SevenNet-0 (machine-learned potential) run on tetragonal Sc3Al2N5 (I4/mmm) finished: volume = 10.4 Å³/atom
SevenNet-0 (machine-learned potential) run on orthorhombic KMg3ZnAsO3 (Amm2) finished: volume = 18.6 Å³/atom
DFT-LDA run on trigonal TiMoS2Se2 (P3m1), antimony replacing selenium (next to 3 Ti), 1 in 8 finished: density of states within about 0.4 eV of the Fermi level = 0.345 states/eV per atom
GGA-PBEsol run on Hf4ZrN5 (R-3m), neutral Hf vacancy (site 1 of 2), 40-atom cell, from the pure elements (remark: doubtful) finished: formation energy = 2.81 eV